First-principles data

crystal	symmetry	system	theory	remark	ω_max(Γ) [cm⁻¹]
tetragonal Sr2TiSnO6	I4/m	uniaxial [100] strain of +1.6%, laterally clamped	DFT-PBEsol	without LO-TO splitting	770